Task: estimate the DFT-r2SCAN result for BaVTeO6 (space group P-31c).
Answer: 5p orbital population per Ba atom (occupied states) 5.9, VBM-referenced center of mass of the occupied Ba 5p partial DOS -11.86 eV, 3d orbital population per V atom (occupied states) 2.9, VBM-referenced center of mass of the occupied V 3d partial DOS -3.65 eV, 5s orbital population per Te atom (occupied states) 0.7 and VBM-referenced center of mass of the occupied Te 5s partial DOS -10.58 eV

Q: What does r2SCAN+rVV10 give for Sr₃GaSb₃ (space group P2₁/c)?
A: The ΔHf is -1.06 eV atom⁻¹.

Q: What does DFT-r2SCAN give for VNi6In (space group P4/mmm)?
A: The bulk elastic modulus is 203 GPa.

Task: estimate the r2SCAN+rVV10 result for Ba₂TaSe₂S₂ (space group I4/mmm).
Answer: absolute value of the nuclear quadrupole coupling constant of tantalum 862 MHz, highest Ta NQR frequency 185 MHz, EFG tensor eigenvalue Vzz for Se 7.95 ×10²¹ V/m², asymmetry parameter of the electric field gradient at Se 0.00, EFG tensor eigenvalue Vzz for S -1.74 ×10²¹ V/m² and asymmetry parameter of the electric field gradient at S 0.96

Task: estimate the r2SCAN+rVV10 result for C₉H₁₄O₃ (space group P1̄).
Answer: mean atoms-in-molecules (AIM) charge on C 0.20 e, mean atoms-in-molecules (AIM) charge on H 0.13 e and mean atoms-in-molecules (AIM) charge on O -1.21 e

Q: What does DFT-r2SCAN give for melilite-type Ho₂Be₂GeO₇?
A: The average volume of holmium atoms by Bader partitioning is 12.9 Å³, the average volume of beryllium atoms by Bader partitioning is 1.3 Å³, the average volume of germanium atoms by Bader partitioning is 7.0 Å³ and the average volume of oxygen atoms by Bader partitioning is 13.3 Å³.

Q: What does DFT-r2SCAN give for Sc₂Hf₃ZrN₆ (space group C2/m)?
A: The elastic constant C44 is 193 GPa, the elastic constant C55 is 193 GPa, the elastic constant C66 is 180 GPa, the elastic constant C15 is -22.8 GPa, the elastic constant C25 is 23.2 GPa and the elastic constant C35 is -0.7 GPa.

Q: What does DFT-r2SCAN give for Sr2Au3Zn (space group Fmmm)?
A: The volume per atom is 25.2 Å^3/atom.

Q: What does DFT-r2SCAN give for iridium-193 Mössbauer spectra of Nb₁₂IrAu₃ (space group Pmmm)?
A: The isomer shift at Ir nuclei with respect to a metallic Ir absorber is 1.66 mm/s.

Q: What does r2SCAN+rVV10 give for C6H12N2O4Pd (space group P-1)?
A: The B/G is 2.65, the longitudinal acoustic velocity is 3.49 km/s, the transverse sound velocity is 1.75 km/s, the mean sound velocity vm is 1.96 km/s, the ΘD is 288 K and the κL,min is 0.95 W/m-K.

Q: What does DFT-r2SCAN give for YZr₂Rh₃ (space group P4/mmm)?
A: The 4d orbital population per Y atom (occupied states) is 2.0, the occupied Y 4d band center relative to the Fermi level is -2.47 eV, the 4d orbital population per Zr atom (occupied states) is 2.9, the occupied Zr 4d band center relative to the Fermi level is -3.17 eV, the 4d orbital population per Rh atom (occupied states) is 8.3 and the occupied Rh 4d band center relative to the Fermi level is -3.05 eV.

Q: What does DFT-HSE06 give for SrMg₃Cl₈ (space group R3̄m)?
A: The calculated band gap Eg is 6.49 eV.

Task: estimate the r2SCAN+rVV10 result for C₁₂H₁₂AgN₅O₅S (space group P1̄).
Answer: average volume of silver atoms by Bader partitioning 20.5 Å³, average volume of carbon atoms by Bader partitioning 9.6 Å³, average volume of oxygen atoms by Bader partitioning 17.1 Å³, average volume of nitrogen atoms by Bader partitioning 11.2 Å³, average volume of hydrogen atoms by Bader partitioning 4.4 Å³ and average volume of sulfur atoms by Bader partitioning 24.0 Å³

Task: estimate the DFT-r2SCAN result for Sr₃Pt₂ (space group R3̄).
Answer: 400–700 nm absorption cross section per volume of a sphere in water in the small-particle limit 24 μm²/μm³ and 700–1350 nm absorption cross section per volume of a sphere in water in the small-particle limit 9.3 μm²/μm³

Task: estimate the r2SCAN+rVV10 result for C₁₈H₁₉BrO₂ (space group P2₁).
Answer: mean atoms-in-molecules (AIM) charge on C 0.10 e, mean atoms-in-molecules (AIM) charge on H 0.04 e, mean atoms-in-molecules (AIM) charge on O -1.19 e and mean atoms-in-molecules (AIM) charge on Br -0.16 e

Task: estimate the DFT-r2SCAN result for TiV₂ (space group P6₃/mmc).
Answer: net magnetization 0.31 Bohr magnetons per atom

Task: estimate the r2SCAN+U shifted to the HSE06 gap result for LiFeP2O7 (space group P21).
Answer: long-wavelength refractive index 1.69, ε∞ 2.85, index of refraction at 589 nm 1.72, birefringence Δn at long wavelengths 0.037, Δn(589 nm) 0.044 and reciprocal dispersive power 27

Q: What does r2SCAN with spin–orbit coupling give for NaC₃H₂O₃N₃·H₂O (space group P1̄)?
A: The spin-splitting energy ΔE (VB) is 0.00 meV, the spin-splitting coefficient αVB is 0.00 eV Å, the conduction-band spin splitting is 0.00 meV and the spin-splitting parameter α of the conduction band is 0.00 eV Å.

Q: What does DFT-r2SCAN give for MgZrCu (space group P6̄2m)?
A: The net magnetization is 0.18 Bohr magnetons per atom.

Task: estimate the DFT-r2SCAN result for Li₄Ca₃Cr₂N₆ (space group C2/m).
Answer: ħω_p 0.50 eV, root mean square (RMS) electron velocity on the Fermi surface 1.43 ×10⁵ m/s, resistivity–mean free path product (ρλ) 347 ×10⁻¹⁶ Ω m², ωp,min 0.28 eV, ωp,max 0.71 eV and ρ0λ along the best axis 164 ×10⁻¹⁶ Ω m²

Task: estimate the DFT-r2SCAN result for Mg₃Pt₂Ag (space group P4/mmm).
Answer: width of the hyperbolic frequency range 0.00 eV and average interband dielectric loss factor ε″ over the 800–2500 nm band 34

Task: estimate the r2SCAN+rVV10 result for C₁₃H₉F₂NO (space group P1̄).
Answer: elastic constant C44 7.1 GPa, elastic constant C55 10.0 GPa, elastic constant C66 9.6 GPa, elastic constant C14 0.8 GPa, elastic constant C15 -1.4 GPa and elastic constant C16 1.0 GPa

Q: What does DFT-r2SCAN give for MgTiPt (space group P3̄m1)?
A: The reflectance at a wavelength of 450 nm is 47 %, the reflectance at a wavelength of 550 nm is 57 %, the reflectance at a wavelength of 633 nm is 58 % and the reflectance at a wavelength of 650 nm is 57 %.

Q: What does r2SCAN+U give for Li2MnV(PO4)2(OH)2 (space group P-1)?
A: The EFG tensor eigenvalue Vzz for H is 3.47 ×10²¹ V/m², the asymmetry parameter of the electric field gradient at H is 0.08, the absolute value of the nuclear quadrupole coupling constant of hydrogen is 0.240 MHz, the highest H NQR frequency is 0.185 MHz, the EFG tensor eigenvalue Vzz for P is 1.20 ×10²¹ V/m² and the asymmetry parameter of the electric field gradient at P is 0.76.